First-principles data

At the vdW-DF-C09 level, FeGeSc (P-62m) shows a mean atomic volume of 15 Å³/atom.

According to LDA, AlGaSrTe4 (I222) has a mean atomic volume of 31 Å³/atom.

According to PET-OMat-S (machine-learned potential), Co2Ge (dicobalt germanide) (Pnma) (-2% biaxial strain in the (010) plane) has a mean atomic volume of 11 Å³/atom.

At the PBE+D3(BJ) level, ordered WS0.25Se1.75 (P3m1) (-2.4% biaxial strain in the (0001) plane) shows a mean atomic volume of 19 Å³/atom.